Simulation summary

HgZnO2 (R-3m), (11-20) surface, d_slab = 9.6 Å; DFT-PBEsol; calculated band gap 1.01 eV